Simulation summary

| Crystal | System | Functional | Remark | Result |
|---|---|---|---|---|
| short-circuited Pt/o-Hf₀.₅Zr₀.₅O₂/Pt heterostructure (polar Pca2_1 phase, all layers (111)-oriented) | 6 cation planes thick, ordered alloy, fcc Pt strained to fit the film, abrupt single-domain model, polarization counted from cubic fluorite, with W in place of all the outermost cations and 1 O added for each outermost cation at its top interface, polarized toward the top interface | RPBE on r2SCAN+rVV10 geometries | not checked against measurements; an electrode reconstructed; the film became distorted at an interface; an electrode reconstructed in the reference capacitor | ΔΦBn (top interface, vs. stoichiometric interface) -0.49 eV |
| short-circuited W(110)/HfO₂(001)/W(110) capacitor with a polar Pca2_1 film | 8 cation planes thick, bcc W strained to fit the film, abrupt single-domain model, polarization counted from cubic fluorite, with 1/2 N added for each outermost cation at its top interface, polarized away from the top interface | RPBE on r2SCAN+rVV10 geometries | not checked against measurements | ΔΦBn (top interface, vs. stoichiometric interface) 0.08 eV |
| polar Pca2_1 Hf₀.₅Zr₀.₅O₂(001) slab between the N faces of two TiN(111) electrodes shorted together | 8 cation planes thick, ordered alloy, rock-salt TiN strained to fit the film, abrupt single-domain model, polarization counted from cubic fluorite, with 1 O added for each outermost cation at its top interface, polarized away from the top interface | PBEsol on r2SCAN+rVV10 geometries | not checked against measurements; an electrode reconstructed; sensitive to spin; an electrode reconstructed in the reference capacitor | ΔΦBn (top interface, vs. stoichiometric interface) 0.96 eV |
| wurtzite-type Al₀.₆₇Sc₀.₃₃N(0001) capacitor with Ti-terminated TiN(111) electrodes at zero bias | 8 cation planes thick, ordered alloy with zigzag chains of the rarer cation, rock-salt TiN strained to fit the film, abrupt single-domain model, with 1 N removed and 1 O added for each outermost cation at its top interface, polarized toward the top interface | PBEsol on r2SCAN+rVV10 geometries | not checked against measurements; the electrode is strained by up to 5.6%; a band edge is near the Fermi level in r2SCAN+rVV10, so carriers may spill into the film | ΔΦBn (top interface, vs. stoichiometric interface) -1.57 eV |
| short-circuited Pt(001)/BaTiO₃(001)/Pt(001) capacitor with a tetragonal P4mm film | 17 cation planes thick, ending in BaO, fcc Pt strained to fit the film, abrupt single-domain model, with La in place of all the outermost cations at its top interface, polarized away from the top interface, reached by spontaneous reversal from the opposite polarity | RPBE on r2SCAN+rVV10 geometries | not checked against measurements | shift of the top interface's electron barrier from the stoichiometric interface's (with the stoichiometric capacitor polarized the opposite way) 0.04 eV |
| short-circuited W(110)/Hf₀.₅Zr₀.₅O₂(001)/W(110) capacitor with a polar Pca2_1 film | monodomain layer 8 cation planes thick, ordered cation sublattice, abrupt junctions, bcc W strained to be commensurate with the layer, P measured from cubic fluorite, N-rich upper interface (1/2 extra per outermost cation), polarized toward it | LDA on r2SCAN+rVV10 geometries | not checked against measurements | ΔΦBn (top interface, vs. stoichiometric interface) -0.05 eV |
| a shorted capacitor of polar (Pca21) Hf0.5Zr0.5O2 (111) between Ru(0001) electrodes | 6 cation planes thick, ordered alloy, hcp Ru strained to fit the film, abrupt single-domain model, polarization counted from cubic fluorite, with Mg in place of all the outermost cations and 1 O removed for each outermost cation at its top interface, polarized away from the top interface | LDA on r2SCAN+rVV10 geometries | not checked against measurements | ΔΦBn (top interface, vs. stoichiometric interface) 0.97 eV |
| short-circuited Ru(0001)/ZrO₂(111)/Ru(0001) capacitor with a polar Pca2_1 film | 6 cation planes thick, hcp Ru strained to fit the film, abrupt single-domain model, polarization counted from cubic fluorite, with 1 O added for each outermost cation at its top interface, polarized toward the top interface | RPBE on r2SCAN+rVV10 geometries | not checked against measurements | ΔΦBn (top interface, vs. stoichiometric interface) 0.26 eV |